| Crystal | Case | Method | Remark | ω_max(Γ) [cm⁻¹] |
|---|---|---|---|---|
| NiAs-type NiTe | -3% uniaxial deformation along [0001], cell otherwise fixed | LDA | without LO-TO splitting | 254 |